Q: What does r2SCAN+rVV10 with HSE06 band edges give for CuPd (110)/AlPO4 (10−12) (berlinite structure)?
A: The n-type Schottky barrier height is 3.57 eV.

Q: What does r2SCAN+rVV10 with HSE06 band edges give for BiPO4 (10-10) [P3_121] with a Tb (0001) [P6_3/mmc] overlayer (remark: this method failed a lab check: a barrier's change between two metals on one substrate; 4f levels left out)?
A: The n-type Schottky barrier height is 1.25 eV and the p-type Schottky barrier height is 3.65 eV.

Q: What does r2SCAN+rVV10 with HSE06 band edges give for monolayer BiOBr on Rh(111) (remark: this method failed a lab check: a barrier's change between two contacts, against spectra)?
A: The n-type Schottky barrier height is -0.429 eV.

Task: estimate the r2SCAN+rVV10 with HSE06 band edges result for BiVO4 (010) [Pbcn] with a LaSb (100) [Fm-3m] overlayer (remark: this method failed a lab check: a barrier's change between two metals on one substrate).
Answer: n-type Schottky barrier height 0.18 eV

Task: estimate the r2SCAN with HSE06 band edges result for CuTe/SiGe (001) (remark: this method failed its lab check).
Answer: n-type Schottky barrier height 0.30 eV and p-type Schottky barrier height 0.74 eV

Q: What does r2SCAN+rVV10 with HSE06 band edges give for Tl (0001)/LiGaO2 (100) (β-NaFeO2 structure)?
A: The n-type Schottky barrier height is 0.61 eV.

Q: What does r2SCAN+rVV10 with HSE06 band edges give for Sb (0001)/LaInO3 (010) (orthorhombic perovskite structure)?
A: The n-type Schottky barrier height is 1.23 eV.

Q: What does r2SCAN+rVV10 with HSE06 band edges give for CsH (100) [Fm-3m] with a NbP (001) [I4_1md] overlayer (remark: this method failed a lab check: a barrier's change between two metals on one substrate)?
A: The n-type Schottky barrier height is 2.72 eV and the p-type Schottky barrier height is 0.50 eV.

Task: estimate the r2SCAN+rVV10 with HSE06 band edges result for the 1L-PbI2/Nb (110) interface (remark: the sheet didn't stay whole; this method failed a lab check: a barrier's change between two contacts, against spectra).
Answer: n-type Schottky barrier height 0.946 eV

Q: What does r2SCAN+rVV10 with HSE06 band edges give for BiVO4 (010) [Pbcn] with a NiSi (001) [Pnma] overlayer (remark: this method failed a lab check: a barrier's change between two metals on one substrate)?
A: The n-type Schottky barrier height is 0.40 eV.

Task: estimate the r2SCAN+rVV10 with HSE06 band edges result for monolayer BiOI on Cr(110) (remark: this method failed a lab check: a barrier's change between two contacts, against spectra).
Answer: n-type Schottky barrier height -0.703 eV

Q: What does r2SCAN+rVV10 with HSE06 band edges give for the 1L-PbI2/HfN (100) interface (remark: the sheet didn't stay whole; this method failed a lab check: a barrier's change between two contacts, against spectra)?
A: The n-type Schottky barrier height is 0.141 eV.

Task: estimate the r2SCAN+rVV10 with HSE06 band edges result for the 1L-BiOBr/Co (0001) interface (remark: this method failed a lab check: a barrier's change between two contacts, against spectra).
Answer: n-type Schottky barrier height -0.51 eV

Task: estimate the r2SCAN with HSE06 band edges result for Al/InGaAs2 (001) (remark: this method failed a lab check: a barrier's change between two contacts on one III–V crystal; this method failed a lab check: a barrier's change between two nitrides or other such compounds on Si or Ge).
Answer: n-type Schottky barrier height -0.13 eV and p-type Schottky barrier height 0.65 eV

Task: estimate the r2SCAN+rVV10 with HSE06 band edges result for Cmcm TiSi2(021) on Pbca ZnAs(100) (remark: this method failed a lab check: a barrier's change between two metals on one substrate).
Answer: n-type Schottky barrier height 0.67 eV and p-type Schottky barrier height 0.24 eV

Task: estimate the r2SCAN with hybrid band edges result for amorphous Si0.6Ge0.4O2 on monolayer MoSe2 (remark: a learned potential made the glass; this method failed its lab check).
Answer: conduction band step from MoSe2 to Si0.6Ge0.4O2 1.373 eV and valence band step from Si0.6Ge0.4O2 to MoSe2 5.37 eV

Q: What does r2SCAN with hybrid band edges give for 4H-SiC with an a-Ti0.7Ta0.3O1.56N0.39 overlayer (remark: a learned potential made the glass; this method failed a lab check: barrier for electrons)?
A: The conduction band step from 4H-SiC to Ti0.7Ta0.3O1.56N0.39 is -0.422 eV.

Task: estimate the r2SCAN+rVV10 with HSE06 band edges result for the 1L-BiOBr/Os (10-10) interface (remark: this method failed a lab check: a barrier's change between two contacts, against spectra).
Answer: n-type Schottky barrier height -0.475 eV

Q: What does r2SCAN+rVV10 with HSE06 band edges give for SiC (111)B [F-43m] with a PtSi (100) [Pnma] overlayer (remark: this method failed a lab check: a barrier's change between two metals on one substrate)?
A: The n-type Schottky barrier height is 0.95 eV and the p-type Schottky barrier height is 1.27 eV.

Task: estimate the r2SCAN with HSE06 band edges result for PdTe/InGaAs2 (001) (remark: this method failed its lab check).
Answer: n-type Schottky barrier height 0.04 eV and p-type Schottky barrier height 0.48 eV

Q: What does r2SCAN+rVV10 with HSE06 band edges give for the 1L-BiOI/VS2 interface (remark: this method failed a lab check: a barrier's change between two contacts, against spectra)?
A: The n-type Schottky barrier height is 0.70 eV.

Q: What does r2SCAN with HSE06 band edges give for PdSn4/CdSe (000-1) (remark: this method failed its lab check)?
A: The n-type Schottky barrier height is 0.13 eV and the p-type Schottky barrier height is 1.29 eV.

Q: What does r2SCAN with HSE06 band edges give for ErBi/β-Ga2O3 (-201) (remark: this method failed its lab check; 4f levels left out)?
A: The n-type Schottky barrier height is -0.03 eV and the p-type Schottky barrier height is 4.21 eV.

Task: estimate the r2SCAN with hybrid band edges result for 1L-MoS2 with an a-Ti0.8Y0.2O1.9 overlayer (remark: a learned potential made the glass; this method failed its lab check).
Answer: conduction band step from MoS2 to Ti0.8Y0.2O1.9 0.933 eV

Task: estimate the r2SCAN+rVV10 with HSE06 band edges result for Pb2ZrTiO6 (110) [I4mm] [perovskite (100)] with a CuAl2 (110) [I4/mcm] overlayer (remark: this method failed a lab check: a barrier's change between two metals on one substrate).
Answer: n-type Schottky barrier height 0.26 eV and p-type Schottky barrier height 2.85 eV

Task: estimate the r2SCAN with HSE06 band edges result for InP3 on c-BN(110) (remark: this method failed its lab check).
Answer: n-type Schottky barrier height 3.06 eV and p-type Schottky barrier height 2.72 eV

Task: estimate the r2SCAN+rVV10 with HSE06 band edges result for PdSe2 (001) [Pbca] with a RuB2 (001) [Pmmn] overlayer (remark: this method failed a lab check: a barrier's change between two metals on one substrate).
Answer: n-type Schottky barrier height 0.17 eV

Task: estimate the r2SCAN with HSE06 band edges result for NiGa/InGaP2 (001) (remark: this method failed a lab check: a barrier's change between two contacts on one III–V crystal; this method failed a lab check: a barrier's change between two nitrides or other such compounds on Si or Ge).
Answer: n-type Schottky barrier height 0.77 eV and p-type Schottky barrier height 0.96 eV

Task: estimate the r2SCAN with hybrid band edges result for AlGaAs2 with an a-Sc0.7Ba0.3O0.82N0.35 overlayer (remark: a learned potential made the glass; this method failed its lab check).
Answer: conduction band step from AlGaAs2 to Sc0.7Ba0.3O0.82N0.35 0.914 eV

Task: estimate the r2SCAN with HSE06 band edges result for Cu on Cd2SeTe(001) (remark: this method failed a lab check: a barrier's change between two contacts on one III–V crystal; this method failed a lab check: a barrier's change between two nitrides or other such compounds on Si or Ge).
Answer: n-type Schottky barrier height -0.01 eV

Task: estimate the r2SCAN+rVV10 with HSE06 band edges result for MgCN2 (01-12) [R-3m] with a NbP (001) [I4_1md] overlayer (remark: this method failed a lab check: a barrier's change between two metals on one substrate).
Answer: n-type Schottky barrier height 3.12 eV and p-type Schottky barrier height 1.90 eV

Q: What does r2SCAN with hybrid band edges give for amorphous Ti0.8Nd0.2O1.9 on GaP (remark: a learned potential made the glass; this method failed its lab check; 4f levels left out)?
A: The conduction band step from GaP to Ti0.8Nd0.2O1.9 is 0.363 eV.